At the r2SCAN+U level, Fe2Tl7F11 (No. 38) shows a volume of 18.5 Å³/atom.

At the DFT (r2SCAN) level, Co2GdB2 (No. 139) shows a shear modulus of 109 GPa and a Young's modulus of 264 GPa.

At the a learned potential, on a structure that the potential relaxed and DFT didn't level, Li14N5 (No. 166) shows a volume by a learned potential, on a structure that it relaxed and DFT didn't of 8.68 Å³ per atom, a formation energy by a learned potential, on a structure that it relaxed and DFT didn't of -0.386 eV per atom and an energy above rivals by a learned potential, on a structure that it relaxed and DFT didn't of 55 meV per atom.

According to DFT (r2SCAN), TlCu2Sb2 (No. 139) has a density of 8.30 g/cm³, an energy above competing phases of 57 meV/atom, a cohesive energy of 2.94 eV/atom and a states at Fermi level of 0.30 per eV per atom.